First-principles data

HSE06 on r2SCAN geometries run on amorphous InGaZnO4 of low density (5.53 g/cm³), O atom (bonded to 2 In, 1 Ga and 1 Zn at 2.02 to 2.13 Å), defect-free, quenched sample 6 (remark: such values missed their lab check; a learned potential made the glass) finished: oxygen-17 quadrupolar coupling C_Q = -2.68 MHz
r2SCAN run on amorphous mixed oxide of indium, gallium and zinc in the atomic proportions 2:1:1, O atom (bonded to 1 In, 1 Ga and 2 Zn; 2.76 Å from the defect) at an O vacancy (charge 0; the missing O was bonded to 2 In and 1 Ga; nearest metals Ga at 1.6 Å, In at 1.9 Å, In at 2.6 Å, Zn at 2.7 Å and Zn at 2.9 Å) (remark: such values missed their lab check; a learned potential made the glass) finished: oxygen-17 quadrupolar coupling C_Q = -1.61 MHz, EFG asymmetry parameter η = 0.37